Computed values

low-density a-InGaZnO₄ model with ρ = 5.53 g·cm⁻³, Ga atom (with a share of the trapped electrons; neighbours O at 1.89, 1.91 and 1.94 Å; nearest metal Zn at 2.55 Å; 1.39 Å from the defect) at an O vacancy (charge 0; the missing O was bonded to 2 In, 1 Ga and 1 Zn; nearest metals Ga at 1.4 Å, Zn at 1.6 Å, In at 2.5 Å, In at 2.9 Å and Ga at 3.1 Å) by r2SCAN ΔSCF (remark: not checked against measurements; a learned potential made the glass) -> core-electron binding energy shift ΔCEBE of Ga 2p from the Ga mean in the defect-free film -0.28 eV